With r2SCAN meta-GGA, we obtain for Sn2PtS6 (P-31m) (remark: doubtful: it includes the strain energy of another functional's geometry) a formation energy of -0.52 eV per atom.